Simulation summary

MoSi2 (I4/mmm), In migration by the vacancy mechanism, on Si's site, paired with a vacancy of Si, rich limits set by the pure elements or spontaneous vacancies, ignoring other compounds by r2SCAN meta-GGA (remark: this method missed its lab check; may not be converged with the cell's size; diffusion in real samples may be far faster) → E$_{a}$ for diffusion, equilibrium c$_{v}$, Mo-rich 2.35 eV, E$_{a}$ for diffusion, equilibrium c$_{v}$, Si-rich 3.05 eV